Sr11In3Ga4(100) surface (space group #225), top layer 4 Sr, then 4 Sr and 4 Ga and, on the other side, top layer Sr6In4, then 4 Sr by DFT-r2SCAN → mean surface energy 0.53 J/m², mean tensile surface stress averaged over directions 0.5 N/m